An O atom (bonded to 3 In at 2.08 to 2.13 Å) in amorphous form of InGaZnO4 (quenched, defect-free, sample ID 6) was studied in DFT-r2SCAN (remark: such values missed their lab check; a learned potential made the glass), where its C_Q(¹⁷O) equals 5.23 MHz and its quadrupolar asymmetry parameter ηQ equals 0.35.